amorphous HfO2 with 6.7 OH/nm², reaction O-[C3H9Si]* + ZrCl4 → O-ZrCl3* + [C3H9Si]Cl at a full inhibitor layer of (dimethylamino)trimethylsilane (bound by SiMe3(NMe2) + H* → SiC3H9* + C2H7N; 2.5 per nm²), less one molecule per cell,, 10 Pa gas pressure, 1.19 nm² cell by transition-state theory on rev-vdW-DF2//r2SCAN+rVV10 (remark: not checked against measurements; one patch of a glass that a learned potential made; with estimated vibrations) -> common logarithm of the forward reaction rate coefficient (per second, from the adsorbed state) at 250 °C -6.9
amorphous Al2O3 with 7.2 OH per nm², reaction O-H* + SiHCl3 → O-SiCl3* + H2, 1.11 nm² cell, gas at 10 Pa by transition-state theory on rev-vdW-DF2//r2SCAN+rVV10 (remark: this method missed its lab check on sticking probabilities; a higher saddle may lie on the way; includes a surface proton's move; one patch of a glass that a learned potential made; other bonds change too; the slab has a lower form) -> common logarithm of the forward reaction rate coefficient (per second, from the adsorbed state) at 250 °C 6.9
O-terminated TiN(111) with 1 ML O on the sites of the next N layer and H on 1/3 of the O atoms, reaction Mo(PhEt)2 → Mo(PhEt)* + PhEt (Mo(PhEt)2 = bis(ethylbenzene)molybdenum), 10 Pa gas pressure, 1.62 nm² cell by transition-state theory on optB88-vdW//r2SCAN+rVV10 (remark: r2SCAN+rVV10 missed its lab check on sticking probabilities; from a constrained structure, not a true saddle; its electronic state is in doubt; with estimated vibrations) -> common logarithm of the forward reaction rate coefficient (per second, from the adsorbed state) at 250 °C -14.2
amorphous SiO2 with 4.1 OH per nm², reaction O-[C10H23Si]* + Hf(NMe2)4 → O-Hf(NMe2)3* + [C10H23Si]NMe2 (Hf(NMe2)4 = tetrakis(dimethylamido)hafnium) at a full inhibitor layer of (dimethylamino)dimethyl(octyl)silane (bound by SiMe2(nOct)(NMe2) + H* → SiC10H23* + C2H7N; 2.8 per nm²), less one molecule per cell,, 1.45 nm² cell, gas at 10 Pa by transition-state theory on ωB97M-V//r2SCAN+rVV10 (remark: not checked against measurements; a higher saddle may lie on the way; an unconfirmed saddle; one patch of a glass that a learned potential made; the reference layer relaxed to a lower form; the slab has a lower form; with estimated vibrations) -> common logarithm of the forward reaction rate coefficient (per second, from the adsorbed state) at 250 °C -14.6
amorphous MoO3, OH coverage 4.1 nm⁻² (native MoOx model), reaction O-H* + Ru(EtCp)(dmpd) → O-Ru(dmpd)* + EtCpH (Ru(EtCp)(dmpd) = (2,4-dimethylpentadienyl)(ethylcyclopentadienyl)ruthenium), 10 Pa gas pressure, 1.46 nm² cell by transition-state theory on optB88-vdW//r2SCAN+rVV10 (remark: r2SCAN+rVV10 missed its lab check on sticking probabilities; a spin crossing wasn't calculated; an approximate top, which may be no true saddle; an electron probably moves on adsorption; its electronic state is in doubt; one patch of a glass that a learned potential made; the adsorbed molecule is an ion; the path was followed in a higher electronic state; with estimated vibrations) -> common logarithm of the forward reaction rate coefficient (per second, from the adsorbed state) at 250 °C -2.0
bare Ru(0001), reaction Hf(NMe2)4 → C8H23HfN4* + H* (by C-H scission; Hf(NMe2)4 = tetrakis(dimethylamido)hafnium) at a full inhibitor layer of octylphosphonic acid (bound by OctPO3H2 → PC8H18O3* + ½ H2; 5.7 per nm²), 1.57 nm² cell, gas at 10 Pa by transition-state theory on rev-vdW-DF2//r2SCAN+rVV10 (remark: not checked against measurements; a structure isn't fully relaxed; a surface atom is drawn up, over an unknown barrier; from a constrained structure, not a true saddle; with estimated vibrations) -> common logarithm of the forward reaction rate coefficient (per second, from the adsorbed state) at 250 °C -85.6
bare W(110) slab, reaction HfI4 → HfI3* + I* at a full inhibitor layer of bis(dimethylamino)dimethylsilane (bound by SiMe2(NMe2)2 → SiC4H12N* + C2H6N*; 1.3 per nm²), 10 Pa gas pressure, 1.48 nm² cell by transition-state theory on optB88-vdW//r2SCAN+rVV10 (remark: not checked against measurements; from a constrained structure, not a true saddle; the inhibitors move aside, over an unknown barrier; the rate leaves out the wait in a deeper state, so may be far too fast; the top may be a constrained point on the way into the layer; with estimated vibrations) -> common logarithm of the forward reaction rate coefficient (per second, from the adsorbed state) at 250 °C -1.8
NH2/NH-terminated amorphous Si3N4 (4.3 NH2/nm², 4.3 NH/nm²), reaction N-H* + CCTBA → N-Co2(CO)6(C6H10·H)* (with further changes of bonds; CCTBA = dicobalt hexacarbonyl tert-butylacetylene), 10 Pa gas pressure, 1.16 nm² cell by transition-state theory on optB88-vdW//r2SCAN+rVV10 (remark: r2SCAN+rVV10 missed its lab check on sticking probabilities; a higher saddle may lie on the way; a lower path may exist; a lower, reacted state exists; its edge-sharing tetrahedra may be unusually reactive; one patch of a glass that a learned potential made; the slab has a lower form; with estimated vibrations) -> common logarithm of the forward reaction rate coefficient (per second, from the adsorbed state) at 250 °C -6.4
clean c-TaN(100), distorted, reaction Ru(acac)3 → C15H20O6Ru* + H* (by C-H scission, on the surface's metal atoms; Ru(acac)3 = tris(acetylacetonato)ruthenium), 10 Pa gas pressure, 1.54 nm² cell by transition-state theory on optB88-vdW//r2SCAN+rVV10 (remark: r2SCAN+rVV10 missed its lab check on sticking probabilities; crowded by its periodic images; its electronic state is in doubt; the adsorbed molecule has a nearly broken bond; the ideal slab's distortion is peculiar to this cell; with estimated vibrations) -> common logarithm of the forward reaction rate coefficient (per second, from the adsorbed state) at 250 °C 6.5
bare NiSi(010), in the setting Pnma, whose b is the shortest axis, reaction Hf(NMe2)4 → C8H23HfN4* + H* (by C-H scission; Hf(NMe2)4 = tetrakis(dimethylamido)hafnium) at a full inhibitor layer of butanethiol (bound by BuSH → C4H9S* + H*; 4.4 per nm²), less one molecule per cell,, 1.13 nm² cell, gas at 10 Pa by transition-state theory on optB88-vdW//r2SCAN+rVV10 (remark: not checked against measurements; crowded by its periodic images; the inhibitors move aside, over an unknown barrier; the reference layer relaxed to a lower form; the slab has a lower form; with estimated vibrations) -> common logarithm of the forward reaction rate coefficient (per second, from the adsorbed state) at 250 °C -10.2
bare Mo(110) slab, reaction C4H7O* + H2 → C4H8O + H* at a full inhibitor layer of butanoic acid (bound by nPrCOOH → C4H7O* + O* + ½ H2; 3.9 per nm²), 10 Pa gas pressure, 1.54 nm² cell by transition-state theory on rev-vdW-DF2//r2SCAN+rVV10 (remark: r2SCAN+rVV10 missed its lab check on layers' densities and losses; the top comes before the co-reactant splits; with estimated vibrations) -> common logarithm of the forward reaction rate coefficient (per second, from the adsorbed state) at 250 °C 12.8
bare Cu(111) slab, reaction Ru(tmm)(CO)3 → Ru(tmm)(CO)2* + CO* (Ru(tmm)(CO)3 = tricarbonyl(trimethylenemethane)ruthenium) at a full inhibitor layer of isopropanol (bound by iPrOH → C3H7O* + ½ H2; 3.4 per nm²), 10 Pa gas pressure, 1.48 nm² cell by transition-state theory on rev-vdW-DF2//r2SCAN+rVV10 (remark: not checked against measurements; from a constrained structure, not a true saddle; the inhibitors move aside, over an unknown barrier; the top may be a constrained point on the way into the layer; with estimated vibrations) -> common logarithm of the forward reaction rate coefficient (per second, from the adsorbed state) at 250 °C -2.7, log10 of the rate constant of the reverse reaction in s⁻¹ at 250 °C 8.7, log10(r_fwd / s⁻¹) per site at 250 °C, reverse reaction neglected -13.1